Q: What does r2SCAN give for tetragonal La5Si4 in P4_12_12?
A: The formation energy is -0.77 eV per atom.

Task: estimate the r2SCAN0 result for AgAl7F24 in P-1.
Answer: formation energy -3.60 eV per atom

Task: estimate the r2SCAN result for monoclinic SnLuF7 in P2_1/c.
Answer: formation energy -3.48 eV per atom

Q: What does r2SCAN+U+rVV10 give for triclinic Cu17O18 in P-1?
A: The formation energy is -0.76 eV per atom.

Q: What does r2SCAN give for trigonal Zr2CO2 in P-3m1?
A: The formation energy is -2.51 eV per atom.

Q: What does r2SCAN+rVV10 give for hexagonal NbTaNa2Te4 in P-6m2?
A: The formation energy is -0.68 eV per atom.

Q: What does r2SCAN+rVV10 give for Sr2AlO3F in P4/nmm?
A: The formation energy is -3.50 eV per atom.

Task: estimate the r2SCAN result for hexagonal SnPd6Ni3Zr2 in P6_3/mmc.
Answer: formation energy -0.54 eV per atom

Q: What does HSE06 give for cubic Ti2Ho2O7 in Fd-3m?
A: The formation energy is -3.51 eV per atom.

Q: What does r2SCAN give for orthorhombic Nb2Hg2O7 in Ima2?
A: The formation energy is -2.00 eV per atom.

Task: estimate the r2SCAN result for tetragonal RuSi in I4/mmm.
Answer: formation energy -0.48 eV per atom
Experiment gives RuSi (phase not stated) a formation enthalpy of -67 kJ/mol, or -0.347 eV/atom (298 K).

Task: estimate the r2SCAN+rVV10 result for KLiY2Ge2S6 in P21/m.
Answer: formation energy -1.49 eV per atom

Q: What does r2SCANh give for Ca23HgSb8(BO3)8 in P-6m2?
A: The formation energy is -2.55 eV per atom.

Q: What does r2SCAN give for Hf12N13 in P31m?
A: The formation energy is -1.90 eV per atom.

Task: estimate the r2SCAN result for rhombohedral SnTiO3 in R3m.
Answer: formation energy -2.44 eV per atom

Q: What does r2SCAN give for tetragonal GaAu2Sc in P4/mmm?
A: The formation energy is -0.55 eV per atom.